formula  space group  case  functional  ΔE for the lowest-energy Co↔Pd site swap [eV]
CoPdGa  Pnma, orthorhombic  elements: Co and Pd  r²SCAN  -0.13